Calculated properties

We ran GGA-PBEsol on Ti1 V2 [I4/mmm] and found that its elastic Debye temperature is 356.3 K.
We ran r²SCAN+D3(BJ)+SOC on the Mo1 V1 (110) surface [P4/nmm] (10.8 Å film) and found that its density of states within about 0.2 eV of the Fermi level is 0.866 states/eV per atom.
When Zr substituting for La in La3Pd2CuAl3 [P31m] (1 in 9) is calculated with optB88-vdW (remark: doubtful: it includes the strain energy of another functional's geometry), the substitution energy is 0.62 eV.
We ran PET-MAD-S 1.6 (machine-learned potential) on the (11-20) surface of MgSc2Pd4Sn [R-3m] (9.1 Å film) and found that its surface energy is 1.23 J/m².
We ran HSE06 hybrid DFT on the Ir1 Nb3 Pt2 (110) surface [P4/mmm] (4.0 Å film) and found that its calculated band gap is 0.00 eV.
When TiVN2 [P4/mmm] is calculated with PBEsol+DMFT, the calculated band gap is 0.00 eV.
We ran TM on P1 Sc3 [Pnma] and found that its density of states within about 0.4 eV of the Fermi level is 1.023 states/eV per atom.
We ran r²SCAN+D3(BJ)-ATM on the In2 Ir1 O6 (100) surface [Pnnm] (10.0 Å film) and found that its density of states within about 0.2 eV of the Fermi level is 0.585 states/eV per atom.